Computed values

Formula; Space group; Method; Computed Eg [eV]
InGa2As3; Cmc21; HSE06@PBE; 0.9